Calculated properties

When lanthanum fluorosulfide (LaSF) (P4/nmm, No. 129) ((001)-plane biaxial strain: +0.5%) is calculated with PBEsol, the static relative permittivity is 17.6.
We ran r2SCAN+D3(BJ) on NbPtSe3Te (Cm, No. 8) and found that its N(E) within ~0.2 eV of E_F is 0.532 states/eV per atom.
When X2-yttrium orthosilicate ((001)-plane biaxial strain: +1%) is calculated with PBEsol (remark: doubtful), the hole effective mass (harmonic mean over directions) is 1.966 m0.
When chalcopyrite zinc silicon phosphide (I-42d, No. 122) is calculated with PBEsol, the hole effective mass (harmonic mean over directions) is 0.269 m0. As measured, it has a hole mass of 0.4 m_e.
When O2SbSc2 (I4/mmm, No. 139) is calculated with LAK, the N(E) within ~0.2 eV of E_F is 0.112 states/eV per atom.
We ran SevenNet-0 (machine-learned potential) on GeO4Sc2 (Fd-3m, No. 227) (remark: without LO-TO splitting) and found that its highest-frequency Γ mode without LO–TO splitting is 517 1/cm.
When CrPt12Zn3 (P4/mmm, No. 123) is calculated with PET-OMat-S (machine-learned potential), the Voigt–Reuss–Hill shear modulus is 68.16 GPa, the VRH Young's modulus is 180.6 GPa, the elastic modulus C11 is 234.6 GPa, the elastic modulus C12 is 137.4 GPa, the elastic modulus C13 is 143.1 GPa and the elastic modulus C33 is 231.7 GPa.
When Cs2I6NaV (P-3m1, No. 164) (under +3% shear between [1-100] and [0001]) is calculated with HSE06, the total magnetic moment per atom is 0.20 Bohr magnetons per atom.
When TlKS (Pnma) is calculated with r2SCAN, the hole effective mass (harmonic mean over directions) is 1.879 m0, the Voigt–Reuss–Hill shear modulus is 7.48 GPa, the VRH Young's modulus is 19.48 GPa, the VRH Poisson's ratio is 0.302 and the polycrystalline longitudinal sound velocity is 2.296 km s⁻¹.
When Ba2Br6Sr (P-62m, No. 189) is calculated with PBEsol, the elastic Debye temperature θ_D is 181.7 K.
When rock-salt cadmium telluride is calculated with GW (G0W0@PBEsol), the computed band gap is 0.00 eV. As measured, CdTe (F-43m) has a band gap of 1.44 eV (298 K).
When Cd3Mg5 (Cmmm, No. 65) is calculated with MACE-MPA-0 (machine-learned potential), the average volume per atom is 21.9 A^3/atom.
We ran r2SCAN on BeHgSe4Zn2 (R3m, No. 160) (+2% [0001] uniaxial strain) and found that its lattice parameter a is 3.965 Å, its unit-cell parameter c is 40.66 Å, its density ρ is 5.905 g/cc, its average nearest-neighbour interatomic distance is 2.412 Å, its minimum first-shell distance around Be is 2.236 Å and its longest center-to-vertex distance in the Be coordination polyhedron is 2.385 Å.
We ran TASK on Cd5STe4 (R-3m, No. 166) and found that its N(E) within ~0.2 eV of E_F is 0.194 states/eV per atom.
When Ta4Au (Fmmm) is calculated with r2SCAN, the lattice parameter a is 3.446 Å, the cell parameter along the b axis is 4.569 Å, the unit-cell parameter c is 22.72 Å, the density ρ is 17.10 g/cc, the average nearest-neighbour interatomic distance is 2.833 Å and the minimum first-shell distance around Au is 2.855 Å.
We ran HSE06 on Ag3Cd2O6Sb (C2/m, No. 12) (remark: doubtful) and found that its hole effective mass (harmonic mean over directions) is 2.776 m0.